Computed values

compound & system & functional & remark & result \\
\hline
α-cristobalite SiO$_2$(101) with 4.9 Q³ silanols/nm² & O atom (in C4H12NO3Si; bonded to H and O; accepting 2 H bonds from O, donating an H bond to O) of the adsorbed product of the step O-SiMe2(NMe2)* + O3 → O-SiMe2(NMeCH2-OOOH)* (earlier: SiMe2(NMe2)2 binds at O-H and loses NMe2 as HNMe2), surface coverage 0.61 nm⁻² & HSE06 ΔSCF on r2SCAN+rVV10 geometries & its lab check passed, but had no case like this; the product may have lower forms; less sure, as electrons probably drifted into a level that the hole pulls down & O 1s core ionization energy (relative to the vacuum level of the surface with no adsorbate, calibrated using one experimental peak) 539.75 eV; ΔE$_B$(O 1s) relative to the substrate line 1.80 eV \\
fluorinated α-Al2O3(0001), with 5.1 terminal F and 5.1 bridging F per nm² & surface O atom (bonded to 3 Al; 2.4 Å below the surface's top heavy atom; one of 14 alike) & HSE06 ΔSCF on r2SCAN+rVV10 geometries & its lab check passed, but had no case like this & O 1s BE (vs. E$_{vac}$, one-point calibration to experiment) 539.21 eV; ΔE$_B$(O 1s) relative to the substrate line -0.30 eV \\
HfO$_2$($\bar{1}$11) (monoclinic, hydroxylated, 2.3 terminal OH nm⁻² + 2.3 bridging OH nm⁻²) & O atom (in C5H7O2; bonded to C, and to Hf of the surface; accepting an H bond from O; one of 2 alike) of reacted acetylacetone (enol) (split into C5H7O2 (on Hf) and H (on O)), surface coverage 0.76 nm⁻² & r2SCAN ΔSCF on r2SCAN+rVV10 geometries & its lab check passed, but had no case like this; other products may be lower & O 1s core ionization energy (relative to the vacuum level of the surface with no adsorbate, calibrated using one experimental peak) 536.76 eV; ΔE$_B$(O 1s) relative to the substrate line 1.55 eV; initial-state component of the O 1s binding energy shift with respect to the substrate line 0.77 eV; final-state term of ΔE$_B$(O 1s) relative to the substrate peak 0.78 eV \\